First-principles data

When tetragonal MnPt (platinum manganese) in P4/mmm is calculated with PBEsol+DMFT, the largest screened d-shell local moment in the paramagnetic phase is 3.939 μB and the maximum short-time (τ = 0) d-shell moment is 4.042 μB.